Calculated properties

harmonic transition-state theory on RPBE//rev-vdW-DF2 predicts that HCHO(ads) → CH2(ads) + O(ads) on Ru(0001) at a C2H5 precoverage of 5.9 nm⁻² (A = 1.02 nm²) (remark: any barrier to entering the layer is left out) has a log10(sr) at 300 °C, with sr the reactive sticking coefficient without blocking by the layer of -14.1.

harmonic transition-state theory on rev-vdW-DF2 predicts that the transfer of one hydrogen atom from HCOOH* to the surface, leaving HCOO*, on Mo(321) initially covered with 2.4 Cp rings/nm² (A = 1.67 nm²) (remark: this method missed its lab check on clean surfaces' barriers; the layer has a lower arrangement that the search missed; any barrier to entering the layer is left out) has a log10(sr) at 300 °C, with sr the reactive sticking coefficient without blocking by the layer of 0.0.

harmonic transition-state theory on optB88-vdW//rev-vdW-DF2 gives Ir(CH2CHCH2)(CO)3(ads) → Ir(CH2CCH2)(CO)3(ads) + H(ads) on Ir(111) at an O precoverage of 7.4 nm⁻² (A = 1.61 nm²) (remark: the same calculation in rev-vdW-DF2 missed its lab check on clean surfaces' barriers; the barrier may be far too high, as the path may not begin at the reactant's lowest pose; may be too fast, as any rise to the separated fragments isn't counted) a log10(sr) at 300 °C, with sr the reactive sticking coefficient without blocking by the layer of 0.0.

harmonic transition-state theory on optB88-vdW//rev-vdW-DF2 gives the transfer of one hydrogen atom from HCOOH* to the surface, leaving COOH*, on Rh(211) initially covered with 1.7 Cp rings/nm² (A = 1.78 nm²) (remark: the same calculation in rev-vdW-DF2 missed its lab check on clean surfaces' barriers; the barrier may be too high, as the path starts above the reactants' lowest state; the layer rearranges into a higher form than its reference, and a lower one may exist; the search may have missed a lower arrangement of the layer; any barrier to entering the layer is left out; the saddle is mainly another motion than the bond's breaking) a log10(sr) at 300 °C, with sr the reactive sticking coefficient without blocking by the layer of -0.2.

harmonic transition-state theory on rev-vdW-DF2 gives SiH3N(CH3)2* ⟶ N(CH3)2* + SiH3* on Co/Si-terminated CoSi(100) with a Cp areal density of 1.9 per nm² (A = 1.56 nm²) (remark: this method missed its lab check on clean surfaces' barriers; may be too fast, as any rise to the separated fragments isn't counted) a log10(sr) at 300 °C, with sr the reactive sticking coefficient without blocking by the layer of 0.0.

harmonic transition-state theory on RPBE//rev-vdW-DF2 predicts that the elementary step cyclo[C(CH3)(SiI3)CHCHCHCH]* → (MeCp)* + SiI3* on Si-terminated (210) HfSi in the b < c < a axis convention (remark: it probably has a faster way to split; further bonds break past the saddle) has a log10 of the reaction probability per gas-surface collision at 300 °C of -6.6.

harmonic transition-state theory on rev-vdW-DF2 predicts that the reaction ScCp2Cl* → ScCpCl* + (Cp)* on Al/Sc-terminated Al3Sc(111) precovered with 10.3 Sc per nm² (A = 2.03 nm²) (remark: this method missed its lab check on clean surfaces' barriers; the program warned about an electronic state; DFT didn't follow the whole path; may be too fast, as any rise to the separated fragments isn't counted) has a log10 of the reaction probability per gas-surface collision at 300 °C of 0.0.

harmonic transition-state theory on optB88-vdW//rev-vdW-DF2 gives the reaction Al(CH3)2Cl* → Al(CH3)2* + Cl* on Al/Ni-terminated NiAl(110) precovered with 2.4 dmap per nm² (1.64 nm² cell, dmap: 1-dimethylamino-2-propoxide) (remark: the same calculation in rev-vdW-DF2 missed its lab check on clean surfaces' barriers; the layer has a lower arrangement that the search missed; any barrier to entering the layer is left out; may be too fast, as any rise to the separated fragments isn't counted) a log10(sr) at 300 °C, with sr the reactive sticking coefficient without blocking by the layer of -1.6.

harmonic transition-state theory on r2SCAN+rVV10//rev-vdW-DF2 predicts that the WOCl4* → WCl4* + O* step on Si-terminated t-WSi2(112) at a N(CH3)2 precoverage of 3.2 nm⁻² (A = 1.24 nm²) (remark: the same calculation in rev-vdW-DF2 missed its lab check on clean surfaces' barriers; the barrier may be far too high, as the path may not begin at the reactant's lowest pose; the surface itself rearranges; the path may rise further; any barrier to entering the layer is left out; only an estimate, as no saddle converged; may be too fast, as any rise to the separated fragments isn't counted) has a log10(sr) at 300 °C, with sr the reactive sticking coefficient without blocking by the layer of 0.0.